[r²SCAN ΔSCF] diamond cubic silicon, substitutional In neighboring substitutional Te (In_Si–Te_Si), charge +1, atom: In with 3 Si at 2.49 Å and 1 Te at 2.85 Å, part of the defect (remark: such values missed their lab check, which had only other elements; one k-point can split like atoms by about 0.3 eV): ΔEB(In 3d) relative to In_Si (q = -1) = 1.16 eV, In 3d BE shift due to initial-state effects, relative to the In-on-Si defect at q = -1 = 1.07 eV, final-state contribution to the In 3d core-level shift relative to In on the Si site in charge state -1 = 0.09 eV